DFT results

PBEsol on HSE06 geometries run on 4H-SiC, Ga_Si-Ga_Si pair, 4H polytype, charge -1, spin 1/2, on the hexagonal site of Si and the hexagonal site of Si, about Cs symmetry, nucleus: Si with 4 C at 1.82 to 1.90 Å, 1.82 Å from the atom with the most spin (remark: the isotropic part lacks core polarization) finished: isotropic ²⁹Si hyperfine coupling a = 12.1 MHz, axial ²⁹Si hyperfine coupling b (A∥ = a + 2b) = 0.00 MHz